compound & functional & reactant Hf-Cl distance to the leaving group [Å] & total Mayer-Wiberg bond order to the leaving ligand & compliance-based force constant of the bond that breaks [N/m] & atoms-in-molecules (AIM) charge on the leaving ligand in the reactant [e] & vertical bond dissociation energy, electronic energy only [kJ/mol] \\
\hline
gas-phase reaction HfFCl3 → HfFCl2 + Cl & PBE0-D3(BJ) & 2.309 & 1.06 & 261 & -0.62 & 531 \\
gas-phase reaction HfCl3(NEt2) → HfCl2(NEt2) + Cl & PBE0-D3(BJ) & 2.338 & 0.97 & 230 & -0.66 & 540 \\
gas-phase reaction HfCl3(OMe) → HfCl2(OMe) + Cl & PBE0-D3(BJ) & 2.326 & 1.00 & 244 & -0.64 & 536 \\
the gas-phase reaction HfCl(NH2)3 → Hf(NH2)3 + Cl & PBE0-D3(BJ) & 2.369 & 0.90 & 210 & -0.70 & 552 \\
gas-phase reaction HfCl3(OEt) → HfCl2(OEt) + Cl & PBE0-D3(BJ) & 2.327 & 1.00 & 243 & -0.64 & 537 \\